Calculated properties

r²SCAN run on BaAgF5 (space group P-1), (010) surface, 13.5 Å film finished: surface energy σ = 0.46 J/m2
r²SCAN run on trigonal Co4MoNb (space group P-3m1), (10-10) slab, thickness t = 4.0 Å (remark: doubtful: it includes the strain energy of another functional's geometry) finished: surface energy σ = 2.77 J/m2
LDA run on orthorhombic GaBa4O (space group Pmn2_1), (100) slab, thickness t = 10.6 Å (remark: doubtful: it includes the strain energy of another functional's geometry) finished: surface energy σ = 0.33 J/m2
vdW-DF3-opt1 run on Ti2ZnAl3 (space group Cmmm), (100) surface, 3.8 Å film (remark: doubtful: it includes the strain energy of another functional's geometry) finished: surface energy σ = 2.00 J/m2
MACE-MPA-0 (machine-learned potential) run on tetragonal Cu3TiHf (space group P4/nmm), (100) slab, thickness t = 4.8 Å finished: surface energy σ = 1.79 J/m2
HSE06 run on Au8Ge (space group I4/mmm), (110) surface, 18.5 Å film (remark: doubtful: it includes the strain energy of another functional's geometry) finished: surface energy σ = 0.97 J/m2
PBEsol run on tetragonal SnZr2 (space group I4/mcm), (101) slab, thickness t = 4.4 Å finished: surface energy σ = 1.59 J/m2
HISS run on hexagonal NiRu2Mo3 (space group P-6m2), (11-20) slab, thickness t = 4.1 Å (remark: doubtful: it includes the strain energy of another functional's geometry) finished: surface energy σ = 2.73 J/m2
PET-OMat-S (machine-learned potential) run on Fe8Al2Si (space group C2/m), (100) surface, 10.0 Å film finished: surface energy σ = 2.34 J/m2
HSE06 run on tetragonal PtRhMo (space group I4mm), (110) slab, thickness t = 5.8 Å (remark: doubtful: it includes the strain energy of another functional's geometry) finished: surface energy σ = 2.85 J/m2
HSE06 run on SrAgBi (space group R-3m), (11-20) surface, 10.0 Å film (remark: doubtful: it includes the strain energy of another functional's geometry) finished: surface energy σ = 0.54 J/m2
LAK run on CdGaNO (space group Pca21), (110) surface, 8.9 Å film (remark: doubtful: it includes the strain energy of another functional's geometry) finished: surface energy σ = 1.64 J/m2
r2SCAN+rVV10 run on orthorhombic dicopper trioxide (space group Fdd2), (110) slab, thickness t = 14.9 Å finished: surface energy σ = 1.78 J/m2
LDA run on orthorhombic La4SbSe2S (space group Imma), (110) slab, thickness t = 12.2 Å (remark: doubtful: it includes the strain energy of another functional's geometry) finished: surface energy σ = 0.65 J/m2
CHGNet 0.3.0 (machine-learned potential) run on Co3Si (space group Cmcm), (110) surface, 14.2 Å film finished: surface energy σ = 1.35 J/m2
SG4 run on orthorhombic ordered GaP0.4As0.2Sb0.4 (space group Imm2), (010) slab, thickness t = 8.1 Å (remark: doubtful: it includes the strain energy of another functional's geometry) finished: surface energy σ = 0.60 J/m2
r²SCAN run on orthorhombic CaCs2ClI3 (space group Immm), (010) slab, thickness t = 9.1 Å finished: surface energy σ = 0.16 J/m2
PBEsol run on Ti2VO6 (space group Pnnm), (100) surface, 9.3 Å film finished: surface energy σ = 0.80 J/m2
WC run on tetragonal La2Sb (space group I4/mmm), (100) slab, thickness t = 4.6 Å finished: surface energy σ = 1.02 J/m2
PET-MAD-S 1.6 (machine-learned potential) run on tetragonal Sn2Ru (space group I4/mcm), (100) slab, thickness t = 12.7 Å finished: surface energy σ = 1.11 J/m2
PBEsol run on VMoSi (space group P-62m), (10-10) surface, 11.5 Å film finished: surface energy σ = 2.80 J/m2
PBEsol run on alpha′-InAg3, (311) slab, thickness t = 3.7 Å finished: surface energy σ = 0.99 J/m2
PET-OMat-S (machine-learned potential) run on orthorhombic Al2Ni2CoTi (space group Cmmm), (010) slab, thickness t = 12.4 Å finished: surface energy σ = 1.38 J/m2
r²SCAN run on MnNiSe2 (space group P-3m1), (10-10) surface, 9.4 Å film finished: surface energy σ = 0.53 J/m2